wolframite-type MgWO4 in P2/c | r2SCAN | r2SCAN electronic dielectric constant: 4.06
NbAgK₂S₄ in Fddd | r2SCAN | r2SCAN electronic dielectric constant: 4.23
AgCuCdSiTe4 in I-4 | r2SCAN | r2SCAN electronic dielectric constant: 10.27
ordered In₀.₅Ga₀.₅Br₂ in P2/c | r2SCAN | r2SCAN electronic dielectric constant: 3.80
ordered Mg₀.₅Zn₀.₅O in Pna2₁ | r2SCAN | r2SCAN electronic dielectric constant: 3.38
CdK₂Te₂ in Ibam | r2SCAN | r2SCAN electronic dielectric constant: 4.54
perovskite calcium stannate | r2SCAN | r2SCAN electronic dielectric constant: 3.94
AlScCO in R-3m | r2SCAN | r2SCAN electronic dielectric constant: 7.82
ordered Ga₀.₈₇₅Al₀.₁₂₅P in F-43m | r2SCAN | r2SCAN electronic dielectric constant: 9.10
Al₃MgLaO₇ in Cmm2 | r2SCAN | r2SCAN electronic dielectric constant: 3.14
Zn₂CdMg₂S₅ in P1 | r2SCAN | r2SCAN electronic dielectric constant: 4.67
In₅LiS₈ in F-43m | r2SCAN | r2SCAN electronic dielectric constant: 6.25
2H-tungsten disulfide | r2SCAN | r2SCAN electronic dielectric constant: 10.65; vs observed: WS2 (3R, R3m): electronic permittivity 19 (in the basal plane, 298 K, derived from reflectance at 0.83 um)
HfCaTlF₇ in Cmcm | r2SCAN | r2SCAN electronic dielectric constant: 2.42
La₄Sr₃O₉ in Cc | r2SCAN | r2SCAN electronic dielectric constant: 4.20
Sr₄Ba₃O₇ in R-3m | r2SCAN | r2SCAN electronic dielectric constant: 3.71
Ba₃Te₂O₉ in P6₃/mmc | r2SCAN | r2SCAN electronic dielectric constant: 3.57
barium metavanadate in C222 | r2SCAN | r2SCAN electronic dielectric constant: 3.60
sulvanite-type Cu3VTe4 in P-43m | r2SCAN | r2SCAN electronic dielectric constant: 10.67
M-yttrium niobate | r2SCAN | r2SCAN electronic dielectric constant: 4.47
ZnCd₂Se₂S in Cmc2₁ | r2SCAN | r2SCAN electronic dielectric constant: 6.06
MgHgTe2 in R3m | r2SCAN | r2SCAN electronic dielectric constant: 8.44
ordered Hg₀.₅Zn₀.₅Se in I-42d | r2SCAN | r2SCAN electronic dielectric constant: 9.10
BeAg₂GeS₄ in I-4 | r2SCAN | r2SCAN electronic dielectric constant: 6.49